{"formula": "MgBeSe2", "sg": "I-42d", "xc": "r2SCAN", "static k value": 7.6}